Computed values

PET-OMat-S (machine-learned potential) predicts that RbAgS3 (C2/c, No. 15) (remark: without LO-TO splitting) has a highest phonon wavenumber at q = 0 (without LO–TO splitting) of 413 cm-1.
PBEsol gives the (11-20) facet of Sr2PdCuAs2 (P-6m2, No. 187) (film 6.3 angstroms in thickness) a density of states within about 0.2 eV of the Fermi energy of 0.798 states/eV per atom.
r2SCAN gives ScGeNbO6 (P42nm, No. 102) a unit cell dimension a of 4.654 Å and a lattice constant c of 9.133 Å.
HSE06 predicts that the (100) surface of Ca2Mg5Y (I4/mmm) (10.7 Å film) has a calculated VBM–CBM gap of 0.00 eV.
PBEsol predicts that MgHf4Se8 (R-3m, No. 166) has a density of states within about 0.4 eV of the Fermi energy of 0.325 states/eV per atom.
PBEsol predicts that the (100) surface of WRh3 (Pmmn) (8.6 Å film) has a surface energy per unit area of 2.80 J/m2.
r²SCAN+rVV10 gives Bi_Mo (site 2 of 3) in ordered MoSe1.5Te0.5 (Imm2, No. 44) (12.5% Bi-doped) (remark: doubtful) a total spin moment m_s of the cell of 1 μB and a maximum spin magnetic moment on a single atom of 0.371 μB.
r2SCAN predicts that a neutral Te vacancy (site 3 of 4) in Cd4ZnSeTe4 (Cm) (30-atom cell, from the pure elements) (remark: doubtful: it includes the strain energy of another functional's geometry) has a formation energy of 2.66 eV.
PBEsol predicts that neutral H_i in CaYIr4 (F-43m, No. 216) (24 atoms per supercell) has a density of states within about 0.4 eV of the Fermi energy of 0.743 states/eV per atom.
PBEsol gives a neutral Ga-on-Al antisite (site 1 of 2) in GaAl5P6 (P31m) (36-atom cell) a calculated largest spacing between adjacent energy levels near the Fermi level of 1.603 eV and a calculated E_gap (HOMO-LUMO) of 1.603 eV.
optB88-vdW predicts that a neutral Se-on-S antisite (site 3 of 4) in Cd8S4SeTe3 (P1) (32-atom cell, from the pure elements) (remark: doubtful: it includes the strain energy of another functional's geometry) has a formation energy of 0.33 eV.
HSE06 predicts that Fe_Pt (next to 3 Hf, 1 In and 8 Pt) in HfPt4In (P21/m, No. 11) (site fraction 1/16) (remark: doubtful: it includes the strain energy of another functional's geometry) has a substitution energy of 0.67 eV.